Task: estimate the HSEsol result for a sheet of Ga2TeSe (remark: doubtful).
Answer: ionization energy 5.88 eV

Q: What does HSE06 give for a sheet of CrCoS2Br2 (+2% uniaxial strain along the shortest lattice vector)?
A: The ionization energy is 6.64 eV.